Simulation summary

[r2SCAN+rVV10] α-cristobalite SiO2(101) surface with 4.9 single silanol groups per nm², band of the O-H stretch of hydrogen-bonded OH bonded to Si (the higher in wavenumber of 2 such; one mode per cell) at the reacting site before the step Ge-O-H* + Hf(NMe2)4 → Ge-O-Hf(NMe2)3* + HNMe2 (earlier: GeCl4 binds at O-H and loses Cl as HCl, then H2O replaces the grafted group's Cl with OH, releasing HCl (three times)), cell covering 1.6 square nanometres: ⟨d⟩ of the stretching bonds = 0.971 Å, Cartesian spring constant between the bonded atoms along the internuclear axis = 45.0 eV/Å², dHB(H···O) = 1.96 Å